RPBE//rev-vdW-DF2 run on the reaction CNH2* → NH2* + C* on Al-terminated Al3Ta(110) finished: ETS − EIS, with the adsorbed reactant as initial state = 0.81 eV
RPBE//rev-vdW-DF2 run on the reaction Mo(OH)Cl4* → MoOCl4* + H* on Mo/Si-terminated tetragonal MoSi2(110) finished: ETS − EIS, with the adsorbed reactant as initial state = 1.34 eV
RPBE//rev-vdW-DF2 run on elementary step SiH4* → SiH3* + H* on O-covered Mo(110) with 10.7 preadsorbed O atoms per nm², in-plane cell area 1.12 nm² (remark: an adsorbed state may be short-lived; it may split as it lands; the layer has a lower arrangement that the search missed) finished: ETS − EIS, with the adsorbed reactant as initial state = 0.70 eV
r2SCAN+rVV10//rev-vdW-DF2 run on reaction Mo(N(CH3)2)3(NH2)* → Mo(HN(CH3)2)(N(CH3)2)2(NH)* on Mo/N-terminated β-Mo2N(001) (remark: the same calculation in rev-vdW-DF2 missed its lab check; may include the slab's own magnetism) finished: ETS − EIS, with the adsorbed reactant as initial state = 1.15 eV
optB88-vdW//rev-vdW-DF2 run on dissociation of adsorbed BO into adsorbed B and O on Al/Ni-terminated NiAl(110) (remark: the same calculation in rev-vdW-DF2 missed its lab check; the barrier may be too low, as DFT didn't follow the whole path) finished: ETS − EIS, with the adsorbed reactant as initial state = 1.40 eV
r2SCAN+rVV10//rev-vdW-DF2 run on the reaction RhCl(PF3)* → RhCl* + PF3* on Rh(111) precovered with 6.0 N per nm², 1.01 nm² cell (remark: the same calculation in rev-vdW-DF2 missed its lab check on clean surfaces' barriers; the layer has a lower arrangement that the search missed; the slab's lower magnetic state isn't used) finished: ETS − EIS, with the adsorbed reactant as initial state = 1.07 eV, ΔΔE_TS (covered − clean, each vs. gas phase) = 1.14 eV
rev-vdW-DF2 run on reaction Al(CH3CH(CH2)CH3)3* → Al(CH3CH(CH2)CH3)2* + CH3CH(CH2)CH3* on Al-terminated θ-CuAl2(001) precovered with 1.6 acac per nm², 1.83 nm² cell, acac: acetylacetonate (remark: this method missed its lab check on clean surfaces' barriers; only an estimate, as no saddle converged) finished: ETS − EIS, with the adsorbed reactant as initial state = 0.35 eV, Ea,app (from the gas-phase reactant) = -0.59 eV
r2SCAN+rVV10//rev-vdW-DF2 run on decomposition of adsorbed SiCl(CH3)2 to adsorbed SiClCH3 and adsorbed CH3 on the Co(0001) surface (remark: the same calculation in rev-vdW-DF2 missed its lab check) finished: ETS − EIS, with the adsorbed reactant as initial state = 0.53 eV